Simulation summary

* BaAg₂SnSe₃Te (P1, triclinic), Fe dopant on a Sn site, 1-in-4 replacement: DFT (PBEsol) (remark: doubtful: the moment doesn't fit the electron count, so bands are partly filled on this k-mesh) total spin moment per cell 4.499 μ_B, max. atomic spin moment ms 3.299 μ_B
* Li₅AlS₄ (P2₁/m, monoclinic), neutral Al on the S site (site 2 of 3), 40 atoms/cell: r2SCAN meta-GGA total spin moment per cell 1 μ_B, max. atomic spin moment ms 0.228 μ_B